When an O atom (bonded to 1 In and 2 Ga; 3.68 Å from the defect) at an O vacancy (charge 0; the missing O was bonded to 2 In and 1 Zn; nearest metals Zn at 1.6 Å, In at 1.9 Å, In at 2.5 Å, Ga at 3.0 Å and Ga at 3.5 Å) in InGaZnO₄ in a low-density amorphous state at 4.75 g/cm³ is calculated with r2SCAN meta-GGA (remark: not checked against measurements; a learned potential made the glass; with the core hole its sign may differ), the initial-state oxygen 1s core-electron binding energy minus its mean value in the film without defects is 0.66 eV and the initial-state O 1s core-level shift (CLS) from the same atom's binding energy in the pristine structure is 0.10 eV.